First-principles data

monoclinic HfO2 (No. 14), yttrium atom occupying a hafnium lattice site adjacent to a sulfur atom occupying an oxygen lattice site; PBE0 (remark: the host may rearrange around S_O–Y_Hf(+5); S_O–Y_Hf(+5) may not be converged; a level of S_O–Y_Hf may be missing); (5+/3+) CTL above the VBM: 1.68 eV